Simulation summary

Within DFT (r2SCAN), a (001)-oriented surface of tetragonal Zr5Ge4 (P41212) is found to have a surface energy of 1.8 J/m2.
Within r2SCAN+rVV10, a (112)-oriented surface of tetragonal TiCoGa4Al (P4/mmm) (spin-paired calculation) is found to have a surface energy of 1.4 J/m2.
Within r2SCAN+rVV10, a (10-17)-oriented surface of rhombohedral Th2GeC (R-3m) is found to have a surface energy of 1.3 J/m2.
Within DFT (r2SCAN), a (111)-oriented surface of triclinic Dy15AsO24 (P1) is found to have a surface energy of 1.1 J/m2.
Within r2SCAN+rVV10, a (101)-oriented surface of tetragonal TlInSe2 (I-42d) (remark: perhaps lowered by a distortion) is found to have a surface energy of 0.5 J/m2.
Within DFT (r2SCAN), a (101)-oriented surface of tetragonal BaAu3Ga4 (P4/mmm) is found to have a surface energy of 0.8 J/m2.
A (11-1)-oriented surface of monoclinic ZnInAsTe (Cc) was studied in r2SCAN+rVV10, where its surface energy equals 0.7 J/m2.
Within DFT (r2SCAN), a (10-11)-oriented surface of rhombohedral ZrRe2 (R-3m) is found to have a surface energy of 2.9 J/m2.
The (01-11) surface of K2BaHfW2O9 (P3m1) was studied in DFT (r2SCAN), where its surface energy equals 1.1 J/m2.
Within DFT (r2SCAN), a (111)-oriented surface of cubic Cu12Si (Im-3) is found to have a surface energy of 1.6 J/m2.
Within DFT (r2SCAN), the (102) surface of NdMnTi2O6 (P42/nmc) is found to have a surface energy of 1.4 J/m2.
Within r2SCAN+rVV10, a (130)-oriented surface of orthorhombic SiS2 is found to have a surface energy of 0.1 J/m2.